DFT results

| formula | space group | system | method | result |
|---|---|---|---|---|
| VZnAsO6 | P-31c, trigonal | electron carriers | r²SCAN + spin-orbit coupling | (PF/τ)_max (300 K) 8.2 ×10¹⁰ W/(m K² s); (PF/τ)_max (600 K) 29 ×10¹⁰ W/(m K² s); (PF/τ)_max (900 K) 41 ×10¹⁰ W/(m K² s) |
| GaSiAsS | P3m1, trigonal | - | r²SCAN+rVV10 and r²SCAN | maximum longitudinal piezoelectric modulus e 0.10 C/m2; longitudinal piezoelectric d constant maximised over direction 2.3 pC/N; largest shear piezoelectric strain coefficient 2.7 pC/N; magnitude of the piezoelectric charge constant under hydrostatic pressure 1.4 pC/N; effective g33 along the optimum direction 43.5 mV m/N; (k_t²)_max 0.2 % |